{"compound": "gas-phase DEA pathway of PCl₂(SH) with PCl₂⁻ as the ionic fragment and SH as the neutral fragment", "method": "PBE0-D3(BJ)//ωB97X-D3(BJ)", "remark": "not checked against measurements", "thermochemical threshold E_th(0 K) [eV]": 1.13}
{"compound": "gas-phase dissociative electron attachment e⁻ + SnCl(OEt) → Sn(OEt) + Cl⁻", "method": "PBE0-D3(BJ)//ωB97X-D3(BJ)", "remark": "not checked against measurements", "thermochemical threshold E_th(0 K) [eV]": 0.64}
{"compound": "the gas-phase dissociative electron attachment e⁻ + MgH(NEtMe) → MgH + NEtMe⁻", "method": "PBE0-D3(BJ)//ωB97X-D3(BJ)", "remark": "not checked against measurements", "thermochemical threshold E_th(0 K) [eV]": 2.27}
{"compound": "gas-phase DEA pathway of Mn(OH)₂ with Mn(OH)⁻ as the ionic fragment and OH as the neutral fragment", "method": "PBE0-D3(BJ)//ωB97X-D3(BJ)", "remark": "not checked against measurements", "thermochemical threshold E_th(0 K) [eV]": 3.42}
{"compound": "gas-phase dissociative ionization e⁻ + SiHMe → SiH⁺ + CH3 + 2 e⁻", "method": "CCSD(T)//ωB97X-D3(BJ)", "remark": "not checked against measurements", "thermochemical threshold E_th(0 K) [eV]": 11.02}
{"compound": "I⁻ formation from gaseous NH₂I by electron-induced ion-pair dissociation, leaving NH₂⁺", "method": "ωB97M-V//ωB97X-D3(BJ)", "remark": "not checked against measurements", "thermochemical threshold E_th(0 K) [eV]": 9.94}
{"compound": "gas-phase dissociative ionization e⁻ + SnMe3(OH) → SnMe2(OH)⁺ + CH3 + 2 e⁻", "method": "ωB97M-V//ωB97X-D3(BJ)", "remark": "not checked against measurements", "thermochemical threshold E_th(0 K) [eV]": 9.55}
{"compound": "gas-phase dissociative ionization e⁻ + SiEt(OMe)3 → Si(OMe)3 + C2H5⁺ + 2 e⁻", "method": "B2GP-PLYP-D3(BJ)//ωB97X-D3(BJ)", "remark": "not checked against measurements", "thermochemical threshold E_th(0 K) [eV]": 11.97}
{"compound": "the gas-phase dissociative electron attachment e⁻ + GeCl3(OMe) → GeCl2(OMe) + Cl⁻", "method": "PBE0-D3(BJ)//ωB97X-D3(BJ)", "remark": "not checked against measurements", "thermochemical threshold E_th(0 K) [eV]": 0.29}
{"compound": "gas-phase dissociative electron attachment e⁻ + TiCp(OMe)3 → TiCp(OMe)2⁻ + OCH3", "method": "PBE0-D3(BJ)//ωB97X-D3(BJ)", "remark": "not checked against measurements; a ground state's spin is unsure", "thermochemical threshold E_th(0 K) [eV]": 3.52}
{"compound": "Br-loss channel forming TeO₂⁻ in DEA to gaseous TeO₂Br", "method": "CCSD(T)//ωB97X-D3(BJ)", "remark": "not checked against measurements", "thermochemical threshold E_th(0 K) [eV]": -1.56}
{"compound": "gas-phase DEA pathway of NH₂OH with NH₂⁻ as the ionic fragment and OH as the neutral fragment", "system": "parent molecule: hydroxylamine", "method": "ωB97M-V//ωB97X-D3(BJ)", "remark": "not checked against measurements", "thermochemical threshold E_th(0 K) [eV]": 2.01}
{"compound": "AlH⁺ + CF₃⁻ channel in the electron-impact ion-pair dissociation of gas-phase AlH(CF₃)", "method": "r²SCAN-D4//ωB97X-D3(BJ)", "remark": "not checked against measurements", "thermochemical threshold E_th(0 K) [eV]": 8.50}
{"compound": "Cl⁻ formation from gaseous ZrCl₂(OH) by electron-induced ion-pair dissociation, leaving ZrCl(OH)⁺", "method": "ωB97M-V//ωB97X-D3(BJ)", "remark": "not checked against measurements", "thermochemical threshold E_th(0 K) [eV]": 8.44}
{"compound": "gas-phase dissociative ionization e⁻ + HfH(NMe2)3 → Hf(NMe2)3 + H⁺ + 2 e⁻", "method": "r²SCAN-D4//ωB97X-D3(BJ)", "remark": "not checked against measurements", "thermochemical threshold E_th(0 K) [eV]": 17.04}
{"compound": "gas-phase dissociative ionization e⁻ + AlH(NMe3) → Al(NMe3)⁺ + H + 2 e⁻", "method": "B2GP-PLYP-D3(BJ)//ωB97X-D3(BJ)", "remark": "not checked against measurements", "thermochemical threshold E_th(0 K) [eV]": 7.57}
{"compound": "FeF₂(CO)⁺ + CO + 2e⁻ channel in electron ionization of gas-phase FeF₂(CO)₂", "method": "ωB97M-V//ωB97X-D3(BJ)", "remark": "not checked against measurements", "thermochemical threshold E_th(0 K) [eV]": 10.41}
{"compound": "gas-phase dissociative ionization e⁻ + TiCp2Cl → TiCp2⁺ + Cl + 2 e⁻", "method": "ωB97M-V//ωB97X-D3(BJ)", "remark": "not checked against measurements", "thermochemical threshold E_th(0 K) [eV]": 10.06}
{"compound": "gas-phase dissociative electron attachment e⁻ + Ru(EtCp)Et → RuEt⁻ + EtCp", "method": "PBE0-D3(BJ)//ωB97X-D3(BJ)", "remark": "not checked against measurements", "thermochemical threshold E_th(0 K) [eV]": 3.48}
{"compound": "gas-phase dissociative electron attachment e⁻ + TiCpCl3 → TiCl3 + Cp⁻", "method": "B2GP-PLYP-D3(BJ)//ωB97X-D3(BJ)", "remark": "not checked against measurements", "thermochemical threshold E_th(0 K) [eV]": 1.68}
{"compound": "Cl-loss channel forming MoF₅⁻ in DEA to gaseous MoF₅Cl", "method": "CCSD(T)//ωB97X-D3(BJ)", "remark": "not checked against measurements; a large triples correction", "thermochemical threshold E_th(0 K) [eV]": -1.34}
{"compound": "electron-impact cracking of TiClI gas to TiI⁺ + Cl + 2e⁻", "method": "r²SCAN-D4//ωB97X-D3(BJ)", "remark": "not checked against measurements", "thermochemical threshold E_th(0 K) [eV]": 11.87}
{"compound": "the gas-phase dissociative electron attachment e⁻ + (SiMe2OMe)2O → CH3OSi(CH3)2OSi(CH3)2OCH2 + H⁻", "system": "parent molecule: 1,3-dimethoxytetramethyldisiloxane", "method": "ωB97M-V//ωB97X-D3(BJ)", "remark": "not checked against measurements", "thermochemical threshold E_th(0 K) [eV]": 3.29}
{"compound": "gas-phase dissociative ionization e⁻ + SnMe3(O2CH) → SnMe2(O2CH)⁺ + CH3 + 2 e⁻", "method": "B2GP-PLYP-D3(BJ)//ωB97X-D3(BJ)", "remark": "not checked against measurements", "thermochemical threshold E_th(0 K) [eV]": 9.07}